{"formula": "hcp Ho", "sg": "P63/mmc, No. 194", "xc": "RPBE", "C33 [GPa]": 81.3, "C44 [GPa]": 26.6, "C66 [GPa]": 27.1, "experiment": "C33 = 81.1 GPa (hcp, 300 K), C44 = 25.7 GPa (hcp, single crystal, 300 K)"}
{"formula": "scheelite-type CaWO4", "xc": "MS2", "C33 [GPa]": 129, "C44 [GPa]": 31.5, "C66 [GPa]": 38.6, "experiment": "C33 = 125 GPa (scheelite, single crystal, 298 K), C44 = 34 GPa (single crystal, 293 K), C66 = 40.7 GPa (scheelite, single crystal, 298 K)"}